DFT results

* wurtzite AlN with In on 8.33% of the cation sites, (0001) film at +1% biaxial strain, one quasi-random Al44In4N48 cell: r2SCAN meta-GGA (remark: not checked against measurements) a-axis length 3.174 Å, c lattice parameter 5.015 Å
* polar orthorhombic (Pca21) ZrO2 with Sc on 3.12% of the cation sites and F on 1.56% of the anion sites, 0 GPa, Zr31ScO63F quasirandom supercell, single configuration: r2SCAN+rVV10 (remark: not checked against measurements) a-axis length 5.269 Å, lattice parameter b 5.059 Å, c lattice parameter 5.085 Å
* Ruddlesden-Popper phase Sr5Ti4O13, (001) film at -1% biaxial strain, space group Ccce, the ideal Ruddlesden-Popper cell's axes a ≤ b: DFT (PBEsol) (remark: not checked against measurements) unit-cell dimension a 3.847 Å, b 3.847 Å, unit cell parameter c 36.088 Å, formula-unit volume 267.03 Å³, mean octahedron–anion–octahedron bond angle 173.5 deg
* NaCl-type MgO, R-3m film in (111) orientation, strained +2% along both in-plane directions, a ≤ b ≤ c in the pseudocubic basis: DFT (PBEsol) (remark: not checked against measurements) unit-cell dimension a 4.257 Å, b 4.257 Å, unit cell parameter c 4.257 Å, formula-unit volume 19.28 Å³, maximum deviation of the cell angles from 90° 1.0 deg
* polar orthorhombic (Pca21) ZrO2, (111) film, ε_xx = ε_yy = +3%: DFT-LDA (remark: not checked against measurements) a-axis length 5.281 Å, lattice parameter b 5.079 Å, c lattice parameter 5.077 Å
* rutile TiO2 with 1 Ti replaced by Y and 1 by Ta in a supercell of 8 formula units, most stable configuration found, cell and ions fully relaxed, Cm symmetry, ideal rutile axes (a ≤ b): DFT (PBEsol) (remark: not checked against measurements) unit-cell dimension a 4.703 Å, b 4.703 Å, unit cell parameter c 3.026 Å, formula-unit volume 33.44 Å³, maximum deviation of the cell angles from 90° 2.1 deg
* perovskite-phase BaTiO3, (001) epi film fully strained to SrRuO3, SG P4mm, pc axes a ≤ b: DFT (PBEsol) (remark: not checked against measurements) unit-cell dimension a 3.900 Å, b 3.900 Å, unit cell parameter c 4.132 Å, formula-unit volume 62.85 Å³, mean octahedron–anion–octahedron bond angle 172.9 deg
* La/Al co-doped SrTiO3 perovskite (1 La replacing Sr and 1 Al replacing Ti per 4 f.u.), lowest arrangement found, (001) film clamped to the lattice of SrVO3, space group P2, pseudocubic axes a ≤ b: DFT-LDA (remark: not checked against measurements; for one orientation of the dopants) unit-cell dimension a 3.776 Å, b 3.776 Å, unit cell parameter c 3.883 Å, formula-unit volume 55.38 Å³, mean octahedron–anion–octahedron bond angle 170.4 deg